DFT results

Sc2Mn3Zn3Cd (space group Cm) was studied in r2SCAN meta-GGA, where its mean Zn–neighbor distance (13 nearest neighbors) equals 2.862 angstrom and its mean Cd–neighbor distance (13 nearest neighbors) equals 2.885 angstrom.